{"formula": "zinc-blende SiGe", "sg": "F-43m", "case": "interstitial K, an ordered alloy, in the lowest form on its migration path", "xc": "HSE06 hybrid DFT", "remark": "a rival form or path lies close; not checked against measurements", "isotropic principal value of the elastic dipole (positive if it expands the crystal) (charge +1, Fermi level at the valence band top) [eV]": 15.2}
{"formula": "diamond cubic Si", "sg": "Fd-3m", "case": "interstitial Al, in its lowest form at each charge", "xc": "r2SCAN meta-GGA", "isotropic principal value of the elastic dipole (positive if it expands the crystal) (charge +1, Fermi level at the valence band top) [eV]": 7.2}
{"formula": "zinc-blende GaAs", "case": "La interstitial, in the most stable geometry along its diffusion pathway", "xc": "DFT (PBEsol)", "remark": "the same calculation in r2SCAN missed its lab check", "isotropic principal value of the elastic dipole (positive if it expands the crystal) (charge +3, Fermi level at the valence band top) [eV]": 20.2}
{"formula": "diamond-cubic Ge", "case": "Mn interstitial, most stable geometry for each charge state", "xc": "DD-r²SCAN", "isotropic principal value of the elastic dipole (positive if it expands the crystal) (charge +2, Fermi level at the valence band top) [eV]": 7.6}